Computed values

Crystal, Symmetry, Case, Method, Remark, Result
tetragonal MgTiZn2, P4/mmm, -, r2SCAN meta-GGA, -, lattice parameter along the a axis 4.365 angstrom; c-axis lattice parameter 3.347 angstrom
GeCu2O4, Fddd, -, GGA-PBEsol, not the ground state, lattice parameter along the a axis 7.849 angstrom; unit-cell edge length b 7.850 angstrom; c-axis lattice parameter 9.959 angstrom
hexagonal Zr5Sn4, P6_3/mcm, "Hf-on-Zr substitution (Hf_{Zr}) (7-fold site), 1 in 20", r2SCAN meta-GGA, -, lattice parameter along the a axis 8.810 angstrom; c-axis lattice parameter 5.968 angstrom; mean dopant–neighbour distance over the 7 closest atoms 3.002 angstrom; lattice volume change on a per-atom basis -0.160 %
triclinic AgMnInTe3, P1, -, r2SCAN meta-GGA, -, lattice parameter along the a axis 4.540 angstrom; unit-cell edge length b 6.445 angstrom; c-axis lattice parameter 7.856 angstrom
rhombohedral InAl5N4As2, R3, -, r2SCAN meta-GGA, -, lattice parameter along the a axis 6.016 angstrom; c-axis lattice parameter 18.13 angstrom
rhombohedral MgFe3C, R-3m, "P-on-C substitution (P_{C}), 1 in 7", GGA-PBEsol, -, lattice parameter along the a axis 5.398 angstrom; c-axis lattice parameter 6.616 angstrom; mean dopant–neighbour distance over the 6 closest atoms 2.087 angstrom; lattice volume change on a per-atom basis 3.750 %
tetragonal Pd3CuIn2, P4/mmm, -, r2SCAN meta-GGA, -, lattice parameter along the a axis 3.272 angstrom; c-axis lattice parameter 8.967 angstrom; density ρ 10.59 g cm⁻³; average nearest-neighbor distance ⟨d_NN⟩ 2.733 angstrom; shortest interatomic distance 2.692 angstrom
monoclinic Sr2ZnTeO6, C2/m, "F-on-O substitution (F_{O}) (5-fold site), 1 in 24", r2SCAN meta-GGA, -, lattice parameter along the a axis 9.805 angstrom; unit-cell edge length b 5.627 angstrom; c-axis lattice parameter 5.682 angstrom; mean dopant–neighbour distance over the 2 closest atoms 2.187 angstrom; lattice volume change on a per-atom basis 1.960 %
rhombohedral Cd2Hg2STe3, R3m, "As-on-S substitution (As_{S}), 1 in 4", r2SCAN meta-GGA, -, lattice parameter along the a axis 4.537 angstrom; c-axis lattice parameter 44.42 angstrom; mean dopant–neighbour distance over the 4 closest atoms 2.599 angstrom; lattice volume change on a per-atom basis 0.270 %
Sc4Hf3TaN8, R-3m, -, r2SCAN meta-GGA, -, lattice parameter along the a axis 6.338 angstrom; c-axis lattice parameter 15.58 angstrom
orthorhombic SrIr2GaSn, Cmme, "Pb-on-Sn substitution (Pb_{Sn}), 1 in 6", r2SCAN meta-GGA, -, lattice parameter along the a axis 6.260 angstrom; unit-cell edge length b 6.266 angstrom; c-axis lattice parameter 10.60 angstrom; mean dopant–neighbour distance over the 5 closest atoms 2.708 angstrom; lattice volume change on a per-atom basis 0.601 %
TaIrSi, F-43m, "Os substituting for Ir, 1 in 16", r2SCAN meta-GGA, -, lattice parameter along the a axis 5.919 angstrom; mean dopant–neighbour distance over the 8 closest atoms 2.545 angstrom; lattice volume change on a per-atom basis 0.071 %